First-principles data

Compound; Symmetry; Method; States at the Fermi level [per eV per atom]
rhombohedral copper manganese selenide (Cu3Mn3Se8); R-3m; r²SCAN; 0.58
tetragonal zirconium rhodium aluminum boride (Zr2Rh5AlB2); P4/mbm; r²SCAN; 0.36
Ba2FeReO6; I4/mmm; r2SCAN+U; 0.28
hexagonal Ti; P6_3/mmc; r²SCAN; 1.21
rhombohedral CuAu4ZnAl2 intermetallic; R-3m; r²SCAN; 0.22
orthorhombic Y3Co4 intermetallic; Immm; r²SCAN; 0.23
tetragonal Zr5PdIn4 intermetallic; P4/mmm; r²SCAN; 0.60
hexagonal ScZrGa intermetallic; P6_3/mmc; r²SCAN; 0.45
trigonal ordered W0.5Mo0.5Te0.5SeS0.5; P3m1; r2SCAN+rVV10; 0.062
orthorhombic ordered Ta0.25Nb0.75W0.5Mo1.5; Immm; r²SCAN; 0.45
LaRhGa2Al4; P4/mmm; r²SCAN; 0.27
trigonal thorium platinum arsenide (ThPtAs); P3m1; r²SCAN; 0.61
tetragonal Sr2NiO3Cl; P4/nmm; r2SCAN+U; 0.19
orthorhombic ZrPt2Al4 intermetallic; Pnma; r²SCAN; 0.40
Sr2Pd3AuAl4; P-4m2; r²SCAN; 0.51
VPd9Cu2; P4/mmm; r²SCAN; 1.05
orthorhombic Sc3SiSe2; Immm; r²SCAN; 0.32
tetragonal LaIrAsF; P4/nmm; r²SCAN; 0.14
monoclinic yttrium ruthenium selenide (Y6RuSe5); C2/m; r²SCAN; 0.45
La8C8Cl5; P21/c; r²SCAN; 0.32
tetragonal SrAuGa6 intermetallic; P4/mmm; r²SCAN; 0.29
tetragonal MgAg2In intermetallic; P4/mmm; r²SCAN; 0.26
monoclinic titanium vanadium aluminum nitride (Ti4V2Al3N3); C2/c; r²SCAN; 0.39
Ca3Au8Sn3; C2/m; r²SCAN; 0.37
triclinic Au7In3 intermetallic; P-1; r²SCAN; 0.30
Rh3Ga; Pmmn; r²SCAN; 0.80
tetragonal niobium chromium boride (Nb2CrB2); P4/mbm; r²SCAN; 0.27
tetragonal Zr2In3 intermetallic; P4/m; r²SCAN; 0.51
monoclinic iron tantalum selenide (FeTaSe4); P2/m; r2SCAN+rVV10; 0.23
Mg8Ni2In3; Cmmm; r²SCAN; 0.37
tetragonal Mn6RuIr intermetallic; P4/m; r²SCAN; 0.60
Nb3Rh3Pt2; Pmmm; r²SCAN; 0.57